Calculated properties

Mg5S3SeTe (Imm2, #44), +6.75% shear strain between [100] and [010] | DFT (LDA) | energy relative to the unstrained cell: 4.004 meV/atom | shear stress: 0.766 GPa
ScHOSe (P21/m, #11) | MACE-MPA-0+D3(BJ) (machine-learned potential) | bulk modulus: 76 GPa
ceria (CeO2), +0.5% biaxial strain in the (111) plane | PBEsol+D3(BJ) | energy relative to the unstrained cell: 0.534 meV/atom | mean in-plane stress, positive in tension: 1.339 GPa
Rh2In3 (P-3m1, #164), at 8 GPa | PET-OMat-S (machine-learned potential) (remark: without LO-TO splitting) | highest zone-center phonon: 216 cm-1